Computed values

palladium(IV) oxide (PdO2) (#60), wavelength: 248 / DFT-HSE06 / refractive index n at 248 nm from the HSE06 band structure 2.96 / optical birefringence at a wavelength of 248 nm based on the HSE06 electronic structure 0.843
BiLiS2 (#166), wavelength: 248 / DFT-HSE06 / refractive index n at 248 nm from the HSE06 band structure 2.87 / optical birefringence at a wavelength of 248 nm based on the HSE06 electronic structure 0.725